Q: What does r2SCAN meta-GGA give for the ZrCu2Si2(100) surface [#139] (9.3 Å thick)?
A: The electronic DOS in a window of about ±0.2 eV centered on the Fermi energy is 0.462 states/eV per atom.

Q: What does N12 give for a (100) film of Y2RhSi2 (about 13 Å thick (on the ordered crystal's own axes), with La for the outermost Y)?
A: The electronic DOS in a window of about ±0.2 eV centered on the Fermi energy is 0.664 states/eV per atom.